Task: estimate the DFT (r2SCAN) result for the 197Au Mössbauer spectrum of Ca$_{3}$Ni$_{8}$Au intermetallic (R3m).
Answer: quadrupole splitting (QS) at the Au site -0.04 mm/s, main component V$_{zz}$ of the EFG tensor at Au -0.39 ×10²¹ V/m² and η$_{Q}$(Au) 0.00

Task: estimate the hybrid DFT (HSE06) result for a N–vacancy defect pair (N$_{O}$–V$_{Al}$) in rhombohedral LaAlO$_{3}$.
Answer: E$_{bind}$ for Fermi energy at mid-gap (positive means attraction) -0.88 eV and E$_{bind}$ for Fermi energy at the conduction band edge (positive means attraction) -0.99 eV

Q: What does r²SCAN with spin–orbit coupling give for SrYCuTe3 (Cmcm, #63) (remark: The undoped crystal's own electrons and holes change the coefficient by 10 μV/K or more up to 10¹⁹ per cm³ at 900 K, and the second set's often at heavier doping and lower temperature too. Those values hang on the gap, and on giving electrons and holes the same relaxation time. r2SCAN usually makes a gap too narrow. HSE06 gives these bands a gap of 0.97 eV)?
A: The intrinsic Seebeck coefficient at 300 K is 114 μV/K.

Q: What does DFT (r2SCAN) give for YB$_{3}$O$_{6}$ (Ibam)?
A: The electron polaron effective mass is 2.3 m0.

Task: estimate the r²SCAN with spin–orbit coupling result for FeRuRh$_{2}$Ir$_{4}$ intermetallic (P4/mmm).
Answer: m$_{orb}$(Ir) for M ∥ a 0.006 μB, orbital magnetic moment of iron with spins along the b axis 0.100 μB and orbital magnetic moment of iridium with spins along the b axis -0.004 μB

Q: What does DFT (r2SCAN) give for the calcium cobalt ruthenium boride CaCoRu$_{2}$B$_{2}$ (Cmmm)?
A: The average Bader volume of Ca is 12.0 Å3, the average Bader volume of Co is 12.3 Å3, the average Bader volume of Ru is 16.8 Å3 and the average Bader volume of B is 8.8 Å3.

Q: What does r²SCAN with spin–orbit coupling give for conduction electrons in Bi$_{4}$GeTe$_{7}$ (P$\bar{3}$m1) (remark: The undoped crystal's own electrons and holes change the coefficient by 10 μV/K or more up to 10¹⁹ per cm³ at 300 K, up to 10¹⁹ at 600 K and up to 10²⁰ at 900 K, and the second set's often at heavier doping and lower temperature too. Those values, of which some even have their sign reversed, hang on the gap, and on giving electrons and holes the same relaxation time. r2SCAN can close a real gap. HSE06 gives these bands a gap of 0.01 eV)?
A: The S (900 K, doping 1e+18 cm⁻³) is 2 μV/K and the S (900 K, doping 1e+19 cm⁻³) is -16 μV/K.

Q: What does DFT (r2SCAN) give for the titanium platinum antimonide Ti$_{5}$PtSb$_{2}$ (I4/mcm)?
A: The main component V$_{zz}$ of the EFG tensor at Pt is -11.3 ×10²¹ V/m² and the η$_{Q}$(Pt) is 0.00.

Task: estimate the DFT (r2SCAN) result for BaAg$_{2}$VSeS$_{3}$ (P1).
Answer: rms vibrational amplitude of Ag in the a direction at 298 K 0.174 Å, root-mean-square displacement of silver atoms along b at 298 K 0.174 Å, rms displacement of Ag along c at 298 K 0.219 Å, rms vibrational amplitude of Ba in the a direction at 298 K 0.128 Å, root-mean-square displacement of barium atoms along b at 298 K 0.127 Å and rms displacement of Ba along c at 298 K 0.120 Å

Q: What does HSE06 with spin–orbit coupling give for hole carriers in potassium platinum telluride K$_{2}$PtTe$_{2}$ (Immm)?
A: The S (300 K, doping 1e+18 cm⁻³) is 543 μV/K, the S (300 K, doping 1e+19 cm⁻³) is 347 μV/K, the S (300 K, doping 1e+20 cm⁻³) is 167 μV/K and the S (300 K, doping 1e+21 cm⁻³) is 42 μV/K.

Q: What does GW (G0W0@r²SCAN) give for beta-LaSc$_{3}$(BO$_{3}$)$_{4}$?
A: The computed min. direct gap is 7.55 eV, the computed E$_{g}$^SOC is 7.44 eV and the computed E$_{g}$^dir (with SOC) is 7.49 eV.

Q: What does DFT (r2SCAN) give for the samarium gold germanide SmAuGe (P6$_{3}$mc)?
A: The abs(C$_{Q}$) for Ge is 3.56 MHz and the highest NQR transition frequency for Ge is 0.593 MHz.

Task: estimate the r²SCAN with HSE06 band edges result for Ce on In's site in InGaN2 (I-42d) (remark: further charges may be stable).
Answer: E$_{c}$ − ε(+1/0) 0.17 eV

Q: What does DFT (r2SCAN) give for Ca(SCN)$_{2}$ (C2/c) (300 K)?
A: The Λ$_{median}$ of heat-carrying phonons is 8.0 nm.

Task: estimate the DFT (r2SCAN) result for CaLaO(BO$_{3}$) (Pnma) (300 K).
Answer: Λ$_{median}$ of heat-carrying phonons 9.3 nm and median relaxation time τ of the heat carriers 3.1 ps

Q: What does DFT (r2SCAN) give for NiAs$_{2}$O (C2/m)?
A: The Ni 3d electron count per atom (filled states) is 8.3, the mean energy of the filled nickel 3d states measured from the Fermi level is -2.75 eV, the As 4s electron count per atom (filled states) is 1.7, the mean energy of the filled arsenic 4s states measured from the Fermi level is -11.22 eV, the As 4p electron count per atom (filled states) is 3.1 and the mean energy of the filled arsenic 4p states measured from the Fermi level is -3.72 eV.

Q: What does r²SCAN with spin–orbit coupling give for holes in La2Ti2O7 (P21) (remark: The holes are so heavy that they may hop rather than move in bands, which the calculation assumes)?
A: The maximum PF/τ at 600 K is 6.1 ×10¹⁰ W/(m K² s) and the maximum PF/τ at 900 K is 6.5 ×10¹⁰ W/(m K² s).

Task: estimate the DFT (r2SCAN) result for La$_{4}$Ni intermetallic (I4/m).
Answer: main component V$_{zz}$ of the EFG tensor at La 5.72 ×10²¹ V/m², η$_{Q}$(La) 0.38, abs(C$_{Q}$) for La 28.5 MHz, highest NQR transition frequency for La 6.02 MHz, main component V$_{zz}$ of the EFG tensor at Ni 1.17 ×10²¹ V/m² and abs(C$_{Q}$) for Ni 4.58 MHz

Q: What does DFT (r2SCAN) give for the lithium zinc neptunium fluoride Li$_{2}$ZnNpF$_{8}$ (Cmmm)?
A: The atomization energy per atom is 4.63 eV atom⁻¹ and the calculated density is 5.25 g/cm³.

Q: What does HSE06 with spin–orbit coupling give for Nb$_{2}$Co$_{2}$GaBi intermetallic (I$\bar{4}$2d)?
A: The ratio of a-axis electrical conductivity to relaxation time at 600 K without doping is 4.1e-05 ×10¹⁸ per Ω m s, the ratio of a-axis electrical conductivity to relaxation time at 900 K without doping is 0.0052 ×10¹⁸ per Ω m s, the intrinsic σ/τ along c at 600 K is 2.9e-05 ×10¹⁸ per Ω m s and the intrinsic σ/τ along c at 900 K is 0.0037 ×10¹⁸ per Ω m s.

Task: estimate the DFT (r2SCAN) result for a LuW gate on a-SiO$_{2}$ (remark: a learned potential made the glass; the effective work function missed its lab check).
Answer: work of separation W$_{sep}$ without relaxation 2.612 J/m2

Q: What does r²SCAN with HSE06 band edges give for interstitial Ti in Mg2Ti3O8 (P63mc) (in the growth that favours it most) (remark: further charges may be stable)?
A: The defect formation energy of the +3 charge state for E$_{F}$ at the valence band edge is -11.29 eV.

Q: What does r²SCAN with spin–orbit coupling give for the iron bromide FeBr$_{3}$ (R$\bar{3}$)?
A: The orbital magnetic moment of iron with spins along c is 0.063 μB, the orbital magnetic moment of bromine with spins along c is 0.018 μB, the m$_{orb}$(Fe) for M ∥ a is 0.061 μB and the m$_{orb}$(Br) for M ∥ a is 0.017 μB.

Q: What does DFT (r2SCAN) give for GaAs covered by a-TiO$_{1.45}$N$_{0.36}$ (remark: a learned potential made the glass; this method failed its lab check)?
A: The ρ (insulator) is 3.529 g/cm³ and the electronic dielectric constant of the gate insulator is 5.671.